First-principles data

[r2SCAN+rVV10] clean InN(000-1)-2×2 with In adatoms, reaction Ga(CH3)3(g) → Ga(CH3)2* + CH3* (dissociative adsorption; Ga(CH3)2 goes to the N rest atom and CH3 to the In adatom) at an adatom and the nearest rest atom (bare In and bare N), 1.30 nm² cell: Ga-N distance at the transition state (a bond that the reaction forms) = 1.96 Å, C-In distance at the transition state (a bond that the reaction forms) = 2.54 Å, Ga-C distance at the transition state (a bond that the reaction breaks) = 2.13 Å, lower bound on the transition state's imaginary frequency = 129 cm-1